Calculated properties

PtInGa (F-43m, no. 216) by DFT-r2SCAN => density 10.62 g/cm³, energy above competing phases 56 meV/atom, cohesive energy 4.20 eV/atom, states at Fermi level 0.37 per eV per atom
LaTiTaO6 (Cm, no. 8) by r²SCAN+rVV10 => density 6.22 g/cm³, energy above competing phases 39 meV/atom, cohesive energy 7.33 eV/atom
Rh2FeGe (I4/mmm, no. 139) by DFT-r2SCAN => density 10.30 g/cm³, energy above competing phases 9 meV/atom, cohesive energy 5.26 eV/atom, states at Fermi level 0.26 per eV per atom
LiRhF4 (P2/c, no. 13) by DFT-r2SCAN => density 4.73 g/cm³, energy above competing phases 34 meV/atom, cohesive energy 4.01 eV/atom
CaPtH3 (Pm-3m, no. 221) by DFT-PBE => density 7.56 g/cm³, energy above competing phases -15 meV/atom, cohesive energy 3.39 eV/atom, states at Fermi level 0.14 per eV per atom
LuTaO4 (I41/a) by r²SCAN+rVV10 => density 9.92 g/cm³, cohesive energy 7.62 eV/atom; vs experiment: LuTaO4 (phase not stated): density 9.75 g/cm³
Na4LiMg2AlF12 (R3, no. 146) by DFT-r2SCAN => density 3.06 g/cm³, energy above competing phases 24 meV/atom, cohesive energy 4.62 eV/atom
LiY3SiSe6S (P21, no. 4) by r²SCAN+rVV10 => density 4.99 g/cm³, energy above competing phases 6 meV/atom, cohesive energy 4.96 eV/atom
Na2SbBr4 (I4/mmm) by DFT-PBE => density 3.67 g/cm³, energy above competing phases 102 meV/atom, cohesive energy 2.53 eV/atom, states at Fermi level 0.16 per eV per atom
K2Sn2SbAs (Pmc21, no. 26) by DFT-r2SCAN => density 4.15 g/cm³, energy above competing phases 12 meV/atom, cohesive energy 2.73 eV/atom
face-centered cubic Sn, spin polarisation off by DFT-r2SCAN => density 7.21 g/cm³, cohesive energy 3.01 eV/atom, states at Fermi level 0.511 per eV per atom; vs experiment: Sn (I41/amd): cohesive energy 3.14 eV per atom (0 K); Sn (white, I41/amd): density 7.304 g/cm³ (293.15 K)
Th2Bi (I4/mcm, no. 140) by DFT-r2SCAN => density 11.49 g/cm³, energy above competing phases 64 meV/atom, cohesive energy 5.18 eV/atom, states at Fermi level 0.70 per eV per atom
Ru2Pd2Be3 (I4/mmm, no. 139) by DFT-r2SCAN => density 9.26 g/cm³, cohesive energy 5.01 eV/atom, states at Fermi level 0.47 per eV per atom
CrSbO4 (Cmmm) by r²SCAN+U => density 6.09 g/cm³, energy above competing phases 10 meV/atom
LaAu2Al2 (I4/mmm, no. 139) by DFT-PBEsol => density 9.47 g/cm³, states at Fermi level 0.49 per eV per atom
BaAlSiH (P3m1, no. 156) by r²SCAN+rVV10 => density 3.83 g/cm³, energy above competing phases -77 meV/atom, cohesive energy 3.84 eV/atom
KICl2 (Pnnm) by r²SCAN+rVV10 => density 2.83 g/cm³, energy above competing phases 38 meV/atom, cohesive energy 2.52 eV/atom
CsBaScBr6 (P21) by r²SCAN+rVV10 => density 4.36 g/cm³, energy above competing phases 9 meV/atom, cohesive energy 4.00 eV/atom
LiCrSe2 (I41/amd, no. 141) by r²SCAN+rVV10 => density 4.95 g/cm³, energy above competing phases 139 meV/atom, cohesive energy 3.67 eV/atom, states at Fermi level 0.12 per eV per atom
AgPbF (F-43m, no. 216) by DFT-r2SCAN => density 8.98 g/cm³, energy above competing phases 614 meV/atom, cohesive energy 2.85 eV/atom, states at Fermi level 0.19 per eV per atom
CaSnAsBr3 (P3m1, no. 156) by r²SCAN+rVV10 => density 4.09 g/cm³, energy above competing phases 58 meV/atom, cohesive energy 3.51 eV/atom
YScSe4 (P4mm, no. 99) by optB86b-vdW => density 5.81 g/cm³, energy above competing phases 71 meV/atom, states at Fermi level 0.19 per eV per atom
orthorhombic ZnGeN2 (Pna21, no. 33) by DFT-r2SCAN => density 6.07 g/cm³, energy above competing phases -229 meV/atom, cohesive energy 4.07 eV/atom
ZrNSe (P-3m1, no. 164) by r²SCAN+rVV10 => density 5.96 g/cm³, energy above competing phases 204 meV/atom, cohesive energy 5.92 eV/atom, states at Fermi level 0.19 per eV per atom